Computed values

Formula & Symmetry & System & Theory & Remark & Result \\
\hline
amorphous HfO2 bearing 6.7 OH groups per square nanometer & - & surface O atom (bonded to 2 Hf; 1.0 Å below the adsorbate-free surface's top heavy atom) beside the adsorbed product of the step O-H* + O-Hf(NEtMe)3* → (O)2Hf(NEtMe)2* + HNEtMe (earlier: Hf(NEtMe)4 binds at O-H and loses NEtMe as HNEtMe), adsorbed at an areal density of 0.84/nm² & r2SCAN ΔSCF on r2SCAN+rVV10 geometries & its lab check passed, but had no case like this; one small patch, and a learned potential made the glass; the product may have lower forms & O 1s binding energy (referenced to the vacuum level of the adsorbate-free surface, calibrated to one measured line) 533.85 eV; O 1s BE shift from the substrate signal -0.50 eV; initial-state part of BE(O 1s) − BE(substrate O 1s) -0.58 eV; O 1s XPS shift due to final-state effects, measured from the substrate's own peak 0.08 eV \\
HfSiO4 & I41/amd & Fe on Hf's site, charge +1, spin 7/2, about C1 symmetry, nucleus: Hf with 8 O at 2.06 to 2.30 Å, 3.84 Å from the atom with the most spin & HSE & hardly checked against measurements for such a metal; the isotropic part lacks core polarization & ¹⁷⁷Hf Fermi contact hyperfine interaction -2.50 MHz; ¹⁷⁷Hf anisotropic hyperfine parameter b (A∥ = a + 2b) -0.12 MHz \\
palladium & Fm-3m & Ar hopping between interstitial positions, in its equilibrium configuration Ar kicks out a host Pd atom and occupies its site & RPBE on rescaled r2SCAN geometries & not checked against measurements; run without spin, though r2SCAN would give the crystal moments; the small cell strains the interstitial, raising its energy; the small cell strains the saddle, raising its energy; a lower path may have been missed; reaching this path from the most stable site may cost more & migration barrier for 3D diffusion without ZPE correction 0.36 eV; 3D diffusion barrier with r2SCAN zero-point correction 0.36 eV \\
monoclinic zirconium oxide & - & Sr-on-Zr substitution neighboring a F-on-O substitution, charge 0, spin 1/2, on the O site with 3 Zr at a mean 2.09 Å, about C1 symmetry, nucleus: Zr with 7 O at 2.04 to 2.31 Å, 3.94 Å from the atom with the most spin & HSE & this charge is never the stable one & Voronoi atomic spin population ρ 0.007 electrons; atomic s spin population ρ_s (PAW sphere) 0.001 electrons; integrated p spin density inside the atomic PAW sphere 0.002 electrons; integrated d spin density inside the atomic PAW sphere 0.002 electrons \\
bixbyite In2O3 & Ia-3 & Ir on In's site, charge +2, spin 1, on the In site with 6 O at a mean 2.18 Å, about Ci symmetry, nucleus: Ir with 6 O at 1.90 to 2.02 Å, part of the defect and with the most spin & PBEsol on HSE06 geometries & transition-metal guests' couplings missed their lab check; the orbital term is left out, and may be large; the isotropic part lacks core polarization & anisotropic ¹⁹³Ir hyperfine constant b (A∥ = a + 2b) 9.06 MHz \\
added iridium atom in amorphous SiO2 of normal density made by bond switching & - & E_F = (E_VBM + E_CBM)/2 & DD-PBE0 on r2SCAN geometries & not checked against measurements; the glass is a bond-switching model & energetically favoured charge state 0.00 e \\
α-cristobalite SiO2(101) surface with a single-silanol density of 4.9 nm⁻² & - & reaction O-InMe(dmp)* + O3 → O-In(dmp)(OOOMe)* (oxidant's insertion; following O-H* + InMe2(dmp) → O-InMe(dmp)* + CH4; the grafted In is bonded to one O of the surface; dmp = 3-dimethylaminopropyl), lateral cell area of 1.63 nm² & rev-vdW-DF2//r2SCAN+rVV10 & not checked against measurements; an electron probably moves on adsorption; the surface has already gained unpaired spins & precursor-state adsorption energy before reaction (negative = bound) -0.39 eV \\
zinc-blende gallium(III) antimonide & F-43m & Ti-on-Ga substitution, total spin moment of 1 μB in the 0 charge state and 2 μB in the -1 charge state & DD-r2SCAN & such values missed their lab check & vertical transition energy for radiative electron capture, initial charge state 0 0.18 eV; vertical electron photoionization energy of the defect in charge state -1 0.28 eV; photon energy of vertical emission on hole capture at charge -1, if radiative 0.42 eV; E_opt (vertical), hole photoionization to the valence band from charge 0 0.52 eV \\
bare GaN(10-10) & - & band of the symmetric C-H stretch of CH3 bonded to Si (the higher in wavenumber of 2 such; 2 modes per cell) at the reacting site after the step SiMe3(NMe2) → SiMe3* + NMe2*, 1.0 nm² cell & GGA-PBEsol & the product may have lower forms & avg. bond length (stretching bonds) 1.104 Å \\
rutile (titania) & - & Mn-on-Ti substitution, charge -1, spin 2, about D2h symmetry, nucleus: Ti with 6 O at 1.89 to 2.00 Å, 2.9 Å from the atom with the most spin, mean of 2 alike & PBEsol on HSE06 geometries & hardly checked against measurements for such a metal & A_iso(⁴⁷Ti) -1.23 MHz; dipolar hyperfine constant T for ⁴⁷Ti (A∥ = a_iso + 2T) -0.17 MHz \\
amorphous InZnO_x (In/Zn = 1/1) & - & O atom (bonded to 2 In and 2 Zn at 1.99 to 2.20 Å), pristine structure from quench run 6 & LAK on r2SCAN geometries & such values missed their lab check; a learned potential made the glass & C_Q(¹⁷O) 1.72 MHz \\
SiHMe3 adsorbed on bare hexagonal La2O3(0001) & - & molecularly adsorbed at 0.83 per nm² & r2SCAN+rVV10 & at best metastable, as a reacted form is lower in r2SCAN+rVV10 & q_ads (Bader, net) -0.01 e; adsorption-induced vacuum level shift -0.26 eV \\
bare (111)-oriented nickel surface & - & surface Ni atom (bonded to 9 Ni, and to O of the adsorbate; 0.1 Å above the adsorbate-free surface's top heavy atom; one of 2 alike) beside the adsorbed product of the step MoO2Cl2 → MoO2Cl* + Cl*, adsorbed at an areal density of 1.20/nm² & PBEsol ΔSCF on r2SCAN+rVV10 geometries & its lab check passed, but had no case like this; its calibration, in a metal, may not carry over; the product may have lower forms; about the mean of a spin-split line & Ni 2p3/2 binding energy (referenced to the Fermi level, calibrated to one measured line) 852.04 eV \\
isolated Co adatom on Ta(110) whose top layer contains Pt at a fraction of 1/4 & - & - & r2SCAN+rVV10 & the added element's arrangement is assumed & exchange-reaction energy with a surface atom 0.287 eV \\
the reaction 2 Co(acac)3(g) + 11 Si2Cl6(g) → Co2Si(s) + 21 SiCl2(g) + 9 C2H2(g) + 12 CO(g) + 24 HCl(g) & - & acac: acetylacetonate & ωB97M-V with measured sublimation enthalpies and rev-vdW-DF2's formation energy of the solid & this method missed its lab check & reaction enthalpy at 298 K 79.65 eV \\
I* on Ni/Si-terminated NiSi(111) with 8.6 CO* per nm² & - & lateral cell area: 1.16 nm² & r2SCAN+rVV10//rev-vdW-DF2 & the same calculation in rev-vdW-DF2 missed its lab check on clean surfaces; the surface itself rearranges; the layer rearranges into a higher form than its reference, and a lower one may exist & adsorbate binding energy (negative = attractive) -2.25 eV; ΔE_ads relative to the clean surface (positive = weaker adsorption) 0.66 eV \\